DFT results

Crystal	System	Method	Remark	Eth (thermochemical, 0 K) [eV]
the gas-phase dissociative ionization e⁻ + SiH(NEt2) → SiH + NEt2⁺ (rearranged) + 2 e⁻	-	r2SCAN-D4//ωB97X-D3(BJ)	not checked against measurements	9.06
gas-phase dissociative electron attachment e⁻ + SiF3(dmp) → SiF3⁻ + dmp	dmp: 3-dimethylaminopropyl	PBE0-D3(BJ)//ωB97X-D3(BJ)	not checked against measurements	1.93
the gas-phase dissociative ionization e⁻ + AlMe2I → AlMeI⁺ + CH3 + 2 e⁻	-	CCSD(T)//ωB97X-D3(BJ)	not checked against measurements	10.18
gas-phase dissociative ionization e⁻ + SiHMeCl → SiHMe + Cl⁺ + 2 e⁻	-	r2SCAN-D4//ωB97X-D3(BJ)	not checked against measurements	17.12
gas-phase reaction e + NbI4 → NbI3 + I⁺ + 2e	-	CCSD(T)//ωB97X-D3(BJ)	not checked against measurements; includes a large, rough spin-orbit shift	13.04
I⁻ formation from gaseous FeI2(CO)4 by electron-induced ion-pair dissociation, leaving FeI(CO)4⁺	-	r2SCAN-D4//ωB97X-D3(BJ)	not checked against measurements	6.68
gas-phase dissociative ionization e⁻ + RuCpH(CO) → RuCp(CO) + H⁺ + 2 e⁻	-	r2SCAN-D4//ωB97X-D3(BJ)	not checked against measurements	16.59
dissociative ionization of gas-phase PFCl2 by electron impact to give PFCl⁺ + Cl + 2e⁻	-	ωB97M-V//ωB97X-D3(BJ)	not checked against measurements	12.11
the gas-phase ion-pair formation e⁻ + Ir(hfac)(C2H4)2 → Ir(C2H4)2⁺ + hfac⁻ + e⁻	hfac: hexafluoroacetylacetonato	PBE0-D3(BJ)//ωB97X-D3(BJ)	not checked against measurements; a ground state's spin is unsure	7.50
the gas-phase dissociative ionization e⁻ + HfCl3(OSiMe3) → HfCl2(OSiMe3) + Cl⁺ + 2 e⁻	-	PBE0-D3(BJ)//ωB97X-D3(BJ)	not checked against measurements	18.24
the gas-phase ion-pair formation e⁻ + PHBr2 → PHBr⁺ + Br⁻ + e⁻	-	ωB97M-V//ωB97X-D3(BJ)	not checked against measurements	8.25
the gas-phase dissociative ionization e⁻ + MnI(CO)5 → MnI(CO)4⁺ + CO + 2 e⁻	-	PBE0-D3(BJ)//ωB97X-D3(BJ)	not checked against measurements; a ground state's spin is unsure	9.35
HfF4⁻ + PH3⁺ ion-pair channel of gas-phase HfF4(PH3) under electron impact	-	r2SCAN-D4//ωB97X-D3(BJ)	not checked against measurements	9.65
gas-phase dissociative ionization e⁻ + WCp(CO) → W(CO) + Cp⁺ + 2 e⁻	-	r2SCAN-D4//ωB97X-D3(BJ)	not checked against measurements; a ground state's spin is unsure	12.61
gas-phase dissociative electron attachment e⁻ + As(tBu)Cl2 → As(tBu)Cl⁻ + Cl	-	r2SCAN-D4//ωB97X-D3(BJ)	not checked against measurements	2.09
gas-phase reaction e + SiF3Br → SiF3 + Br⁺ + 2e	-	CCSD(T)//ωB97X-D3(BJ)	not checked against measurements	15.92